Calculated properties

PBEsol on r2SCAN+rVV10 geometries gives a free-standing (111) slab of polar orthorhombic (Pca21) Hf0.5Zr0.5O2 with 5 cation layers (polar axis c, Hf and Zr in alternate planes, in-plane lattice relaxed, with areas as cut, with 1 × (OH⁻ added on the positive face and H⁺ added on the negative face) per 45 Å² cell) (remark: not checked against measurements; sensitive to the arrangement of H) an E_vac at the face with positive polarisation charge referenced to E_vac at the face with negative polarisation charge of 0.11 eV.

LDA on r2SCAN+rVV10 geometries predicts that a free-standing (001) slab of polar orthorhombic (Pca21) HfO2 with 2 cation layers (polar axis [001], adsorbed species: OH⁻ (positive face) and H⁺ (negative face), 1 each per 26 Å²) (remark: not checked against measurements; sensitive to the arrangement of H) has an E_vac at the face with positive polarisation charge referenced to E_vac at the face with negative polarisation charge of 0.36 eV.